First-principles data

Crystal & Space group & Case & Method & Remark & Harmonic mean of the directional hole effective masses [m_e] \\
\hline
CS$_{2}$ (carbon disulfide) & P4$_{2}$/mnm & at 4 GPa & HSE06+D3 & doubtful & 0.650 \\
aluminum tin selenide Al$_{2}$SnSe & I$\bar{4}$2d & - & HSE06 & doubtful & 0.487 \\
K$_{2}$PtC$_{6}$N$_{6}$ & P$\bar{3}$1m & - & AM05 & - & 4.572 \\
C$_{4}$H$_{8}$N$_{3}$O$_{4}$P & P1 & - & LDA & - & 4.905 \\
MgNbVO6 & Cm & - & mBJ & - & 2.634 \\
Cs3VO4 & Imm2 & on the lattice of Cs3TaO4 & r2SCAN & doubtful & 4.627 \\
NaCuBrI & P3m1 & - & PBEsol & doubtful & 0.554 \\
potassium palladium mercury chloride K$_{2}$PdHg$_{2}$Cl$_{8}$ & C2/m & - & r²SCAN+rVV10 & doubtful & 3.221 \\